DFT results

a-HfO<sub>2</sub> with a surface OH coverage of 6.7 per nm², reaction O-H* + Si2H6 → O-SiH3* + SiH4, 1.19 nm² cell, gas at 10 Pa; transition-state theory on optB88-vdW//r²SCAN+rVV10 (remark: r2SCAN+rVV10 missed its lab check on sticking probabilities; one patch of a glass that a learned potential made; with estimated vibrations); log10(net TOF / s⁻¹) at 150 °C, without competing reactions -5.2; log10(net TOF / s⁻¹) at 250 °C, without competing reactions -4.3; log10(net TOF / s⁻¹) at 350 °C, without competing reactions -3.6; log10(net TOF / s⁻¹) at 450 °C, without competing reactions -3.2